tetragonal ordered CdS0.6Te0.4 (I-4m2); GGA-PBE (remark: doubtful); hole conductivity effective mass (directional harmonic mean): 0.185 mₑ
orthorhombic WGeSi (Amm2), In-on-Ge substitution (InGe) (next to 5 Ge and 5 W), 1 of 8 replaced; r²SCAN; substitutional energy: 1.06 eV
trigonal CdGeI6 (P312), nanosheet, thickness of 3 layers; PBE+D3 (remark: doubtful: the gap is so narrow that the bands may be crossed or inverted); calculated lowest direct bandgap: 0.065 eV
Li2Ga2SO3 (Pc); GGA-PBEsol; volumetric mass density: 3.850 g/cm^3; avg. NN distance r_NN: 1.942 Å; cell length a: 5.382 Å; lattice parameter b: 5.508 Å; c: 8.563 Å; β (conventional cell): 127.5 degrees
orthorhombic CSi5 (Amm2); AM05 (remark: doubtful: it includes the strain energy of another functional's geometry); ΔH_f: 0.28 eV per atom
beta-AlGaO3 (C2/m), (100) face, d_slab = 5.9 Å; HSE06@PBE; ionisation energy: 8.18 eV
tetragonal NbSiAs (P4/nmm), (100) face, d_slab = 8.8 Å; PET-MAD-S 1.6 (machine-learned potential); surface energy γ: 2.03 J m⁻²
orthorhombic MnCoF4 (Cmmm); r2SCANh (remark: not the ground state); largest local spin magnetic moment μ_spin: 4.267 μ_B
CuAl2-type Zr2Rh, (101) face, d_slab = 8.4 Å; GGA-PBEsol; density of states N(E) averaged over approximately E_F ± 0.2 eV: 1.239 states/eV per atom
rhombohedral sodium ferrite (R-3m), (11-20) face, d_slab = 8.6 Å; RPBE; workfunction: 2.89 eV
low quartz (silica), neutral vacancy on the Si sublattice (VSi), cell size N_atoms = 27; r2SCAN+D3(BJ)-ATM; net magnetic moment of the simulation cell (spin only): 4 μ_B; largest local spin magnetic moment μ_spin: 0.775 μ_B
2H epsilon-gallium selenide, neutral vacancy on the Ga sublattice (VGa) (site 2 of 2), cell size N_atoms = 32; PBE+D3(BJ); mean radial displacement of the defect's first coordination shell (positive outward): -0.589 Å; largest displacement of a host atom: 1.183 Å
rhombohedral Sr3As2O8 (R-3m), Ge-on-As substitution (GeAs), 1 of 4 replaced; r2SCAN+D3(BJ); net magnetic moment of the simulation cell (spin only): 1 μ_B; largest local spin magnetic moment μ_spin: 0.218 μ_B
orthorhombic ordered HgS0.2Te0.8 (Imm2), (100) face, d_slab = 9.1 Å; PBE+D3; ionisation energy: 5.06 eV
trigonal Cu2InGaO4 (P-3m1); HSE; calculated largest eigenvalue gap in the neighborhood of the Fermi level: 1.930 eV; calculated ε(lowest unoccupied) − ε(highest occupied): 1.930 eV
tetragonal barium tetrafluorostannate (P4/nmm); DFT-LDA; calculated electronic band gap: 3.37 eV
trigonal MoVS4 (P-3m1); vdW-DF-C09; density of states N(E) averaged over approximately E_F ± 0.4 eV: 0.303 states/eV per atom; degree of spin polarisation around E_F: -14.21 %; largest local spin magnetic moment μ_spin: 0.653 μ_B
tetragonal ordered Mg0.5Cd0.5S (P4/mmm), (110) face, d_slab = 8.0 Å; SevenNet-l3i5 (machine-learned potential); surface energy γ: 0.28 J m⁻²
monoclinic WMoS2Se2 (Pm), nanosheet, layer number N = 1; PET-OMat-S+D3(BJ) (machine-learned potential); cleaving energy: 0.55 J m⁻²
W2MoS3Se3 (Cm), sheet, 2 layers; rev-vdW-DF2 (remark: doubtful); ionisation energy: 5.55 eV
rhombohedral CdSnS2 (R3m); PET-OMat-S+D3(BJ) (machine-learned potential); ΔH_f: -0.39 eV per atom
rhombohedral ordered Ge0.125Si0.875 (R3m), Co-on-Si substitution (CoSi) (site 7 of 7), 1 of 28 replaced; GGA-PBEsol (remark: doubtful: the moment doesn't fit the electron count, so bands are partly filled on this k-mesh); net magnetic moment of the simulation cell (spin only): 0.778 μ_B; largest local spin magnetic moment μ_spin: 0.379 μ_B
hexagonal PbZnS2 (P63mc), neutral vacancy on the Pb sublattice (VPb), cell size N_atoms = 32; rev-vdW-DF2 (remark: doubtful); net magnetic moment of the simulation cell (spin only): 0.179 μ_B; largest local spin magnetic moment μ_spin: 0.017 μ_B
monoclinic ordered Ge0.625Si0.375 (Cm), P-on-Si substitution (PSi) (site 1 of 3), 16.7% P substitution; r²SCAN; cell length a: 14.59 Å; lattice parameter b: 3.929 Å; c: 6.846 Å; average distance from the dopant site to its 4 nearest neighbors: 2.420 Å; per-atom volume change ΔV/V_0: -0.042 %